Computed values

Compound	Space group	Case	Method	Remark	Ionisation energy [eV]
MgCdSeTe	Cc, #9	(010) slab, 17.6 Å film	r2SCAN+D3(BJ)-ATM	-	6.01
SbSeCl	P3m1	sheet, 2 layers	HSE06+D3(BJ)	doubtful	5.40
Rb2MgZn2Se4	C2/m, #12	(010) slab, 4.0 Å film	HSE	-	5.32
CaTiF6	C2/m	(100) surface, 12.3 Å film	r²SCAN	-	9.69
Mg2CdZnSe4	Cm	(010) surface, 6.3 Å film	r²SCAN	-	6.21
Ga3PAs2	C2221, #20	(110) slab, 5.3 Å film	WC	doubtful: the cells may differ in a second way, such as a distortion that only some of them made, so their differences needn't come from the stated change	4.71
BaLaNO	R3m, #160	(11-20) slab, 7.5 Å film	PBEsol+D3	-	2.29
CoPbO6At	P312	(11-20) surface, 7.8 Å film	HSE	-	6.94
Ba2HgSb2	Cmc21, #36	(100) slab, 7.3 Å film	GGA-PBEsol	-	3.75
Mg2Cd2S3Se	Cm, #8	(010) slab, 10.3 Å film	DFT-LDA	-	6.12
MgSiO3 post-perovskite	-	(110) slab, 5.2 Å film	r2SCAN+rVV10	-	7.09
Ba2PoMnO6	Fm-3m, #225	(110) slab, 5.8 Å film	vdW-DF-C09	not the ground state	3.83
Ca2Hf3O8	C2/m, #12	(100) slab, 15.7 Å film	DFT-LDA	-	4.50
LiYS2	I41/amd, #141	(101) slab, 9.7 Å film	r²SCAN	-	6.11
TlHfSe2Cl	P21/m, #11	(001) slab, 8.5 Å film	GGA-PBEsol	-	5.66
BeCd3Te4	I-42m, #121	(100) slab, 6.3 Å film	GGA-PBEsol	-	5.14
CaPb2Te3	P-3m1, #164	(11-20) slab, 11.3 Å film	SOGGA	-	4.39
InGa3PAs3	P1	(010) surface, 4.0 Å film	optPBE-vdW	-	5.42
Mg2CdHgSe4	Cm, #8	(010) slab, 6.4 Å film	GGA-PBEsol	-	5.77
Na3VBr6	C2	(100) surface, 10.1 Å film	r2SCAN+D3(BJ)	doubtful: the cells may differ in a second way, such as a distortion that only some of them made, so their differences needn't come from the stated change	6.04
B7N4P3	Cm, #8	2D sheet, 2 layers	r2SCAN+D3(BJ)	doubtful	4.36
ScWN3	P21/m, #11	(010) slab, 3.5 Å film	optB88-vdW	-	4.44
Fr2ThI6	P-3m1, #164	(10-10) slab, 21.8 Å film	HISS	-	6.56
LaHBr2	P63/mmc, #194	2D sheet, 3 layers	vdW-DF2	-	7.30